Simulation summary

HSE06 hybrid DFT run on rock-salt SnTe (Fm-3m) (remark: doubtful: the cells may differ in a second way, such as a distortion that only some of them made, so their differences needn't come from the stated change) finished: calculated ε(lowest unoccupied) − ε(highest occupied) = 0.107 eV
M06-SX run on Li3IrO4 (P-1, no. 2), neutral vacancy on the O sublattice (next to 2 Ir and 4 Li), calculated in a cell of 32 atoms finished: calculated ε(lowest unoccupied) − ε(highest occupied) = 1.693 eV, total magnetization of the cell = 0.000 μ_B, maximum site-projected spin moment = 1.489 μ_B
HSE06 hybrid DFT run on Al2CS (P-4m2, no. 115), substitutional Sn impurity at the Al site, substitution level 1/16 finished: calculated ε(lowest unoccupied) − ε(highest occupied) = 0.000 eV
WC run on Pb13SbSn2S16 (P1, no. 1) finished: calculated ε(lowest unoccupied) − ε(highest occupied) = 0.000 eV
HSE12 run on CdZn5S6 (R3), neutral H interstitial, 24-atom cell finished: calculated ε(lowest unoccupied) − ε(highest occupied) = 1.546 eV, total magnetization of the cell = 1 μ_B, maximum site-projected spin moment = 0.177 μ_B
LDA+U run on sulphotsumoite (Bi3Te2S), substitutional Cr impurity at the Bi site (next to 3 Bi), substitution level 1/18 (remark: doubtful: the moment doesn't fit the electron count, so bands are partly filled on this k-mesh) finished: calculated ε(lowest unoccupied) − ε(highest occupied) = 0.000 eV
HSE06 hybrid DFT run on Nb2Mn3Ir (P63/mmc) finished: calculated ε(lowest unoccupied) − ε(highest occupied) = 0.000 eV
DFT (PBEsol) run on Hg4ZnSeTe4 (I-4) finished: calculated ε(lowest unoccupied) − ε(highest occupied) = 0.000 eV